Formula & Space group & System & Theory & Remark & Result \\
\hline
monoclinic HfO$_{2}$ & - & interstitial Ir atom, charge +2, spin 1/2, about Ci symmetry, nucleus: Ir with 4 O at 2.01 to 2.03 Å and 2 Hf at 2.58 Å, part of the defect and with the most spin & HSE06 & - & spin-up minus spin-down electron count in the atom's Voronoi cell 0.779 electrons; net s-electron spin within the atom's projector augmented-wave sphere 0.267 electrons; p-projected spin magnetization within the atom's PAW sphere 0.003 electrons; atomic d spin population ρ$_{d}$ (PAW sphere) 0.694 electrons \\
3C-SiC & - & vacancy–C complex (V$_{Si}$–C$_{Si}$), 3C polytype, charge -1, spin 3/2, about Cs symmetry, nucleus: Si with 4 C at 1.83 to 1.94 Å, 3.51 Å from the atom with the most spin, mean of 2 alike & r2SCAN on HSE06 geometries & - & spin-up minus spin-down electron count in the atom's Voronoi cell 0.004 electrons \\
diamond cubic Si & Fd-3m & As on Si's site next to S on Si's site, charge 0, spin 1/2, about Cs symmetry, nucleus: Si with 1 S at 2.28 Å and 3 Si at 2.33 to 2.36 Å, 3.95 Å from the atom with the most spin & DD-PBE0 on HSE06 geometries & the cell is far too small for this state & spin-up minus spin-down electron count in the atom's Voronoi cell 0.075 electrons \\
hexagonal La2O3 & P-3m1 & Ge on La's site next to Si on La's site, charge -1, spin 1/2, about C1 symmetry, nucleus: Si with 4 O at 1.62 to 1.68 Å and 1 La at 3.22 Å, part of the defect, 4.25 Å from the atom with the most spin & DD-PBE0 on HSE06 geometries & this charge is never the stable one & spin-up minus spin-down electron count in the atom's Voronoi cell 0.002 electrons \\
zinc-blende GaP & F-43m & Mg on Ga's site next to a vacancy of P, charge +1, spin 1/2, about C3v symmetry, nucleus: P with 4 Ga at 2.36 to 2.37 Å, 5.78 Å from the atom with the most spin, mean of 3 alike & r2SCAN on HSE06 geometries & this charge is never the stable one & spin-up minus spin-down electron count in the atom's Voronoi cell 0.008 electrons \\
monoclinic ZrO$_{2}$ & - & Ta–Cl complex (Ta$_{Zr}$–Cl$_{O}$), charge +1, spin 1/2, on the O site with 3 Zr at a mean 2.09 Å, about C1 symmetry, nucleus: Zr with 7 O at 2.04 to 2.25 Å, 3.34 Å from the atom with the most spin & r2SCAN on HSE06 geometries & - & spin-up minus spin-down electron count in the atom's Voronoi cell 0.018 electrons \\
cubic Y$_{2}$O$_{3}$ & Ia$\bar{3}$ & H–Al complex (H$_{i}$–Al$_{Y}$), charge 0, spin 1/2, on the Y site with 6 O at a mean 2.28 Å, about C1 symmetry, nucleus: Y with 6 O at 2.20 to 2.46 Å, 3.97 Å from the atom with the most spin & HSE06 & this charge is never the stable one & spin-up minus spin-down electron count in the atom's Voronoi cell 0.010 electrons; net s-electron spin within the atom's projector augmented-wave sphere 0.003 electrons; p-projected spin magnetization within the atom's PAW sphere 0.012 electrons; atomic d spin population ρ$_{d}$ (PAW sphere) 0.009 electrons; f-orbital spin population in the atom's PAW sphere 0.003 electrons \\